Q: What does mBEEF give for half-Heusler TiPtGe (F-43m) (+1.5% uniaxial strain along [110], other dimensions held)?
A: The computed band gap is 1.02 eV.

Q: What does r2SCAN give for SrLa₂AlC (P4/mmm, No. 123) (lattice parameters set to SrLa₂AlO values)?
A: The computed band gap is 0.00 eV.

Q: What does WC give for ordered In₀.₂₅Ga₀.₇₅P₀.₂₅Sb₀.₇₅ (Pmm2, No. 25)?
A: The computed band gap is 0.00 eV.

Task: estimate the DD-r²SCANH result for ScWN₃ (R3c, No. 161).
Answer: computed band gap 2.33 eV

Q: What does HSE06 give for KN3 (R-3m)?
A: The computed band gap is 5.39 eV.

Task: estimate the optB88-vdW result for Rb₂TiBr₄Cl₂ (I4/mmm, No. 139).
Answer: computed band gap 1.31 eV

Task: estimate the DSH result for SrCaZn2Cl8 (I-4).
Answer: computed band gap 7.63 eV

Q: What does LDA give for ordered In₀.₅Al₀.₂₅Ga₀.₂₅Te (P1, No. 1) (remark: doubtful: so small a gap may close between the k-points)?
A: The computed band gap is 0.07 eV.